DFT results

crystal  symmetry  case  functional  ²⁷Al nuclear quadrupole coupling constant (NQCC) [MHz]  Voronoi spin population of the atom [electrons]
alpha-alumina  R-3c  substitutional Hf on the Al site complexed with substitutional C on the O site (HfAl–CO), charge 0, spin 1/2, about C1 symmetry, nucleus: Al with 5 O at 1.83 to 2.09 Å and 1 C at 1.94 Å, 1.94 Å from the atom with the most spin  r2SCAN on HSE06 geometries  -12.0  0.007
aluminum nitride  -  substitutional Zn on the Al site complexed with substitutional Ge on the Al site (ZnAl–GeAl), charge +1, spin 1/2, about C1 symmetry, nucleus: Al with 4 N at 1.87 to 1.90 Å, 1.9 Å from the atom with the most spin, the higher in isotropic coupling's size of 2 such  DD-PBE0 on HSE06 geometries  4.81  -0.003